Within PBEsol, Au₃Ag₇In₂ (space group P2/m) is found to have an average DOS within approximately ±0.4 eV of the Fermi level of 0.318 states/eV per atom. Within AM05, Ti₂Cr₂AlC₃ MAX phase is found to have an average DOS within approximately ±0.4 eV of the Fermi level of 0.582 states/eV per atom, a spin polarization ratio near the Fermi energy of 20.88 % and a largest on-site spin moment of 1.107 Bohr magnetons.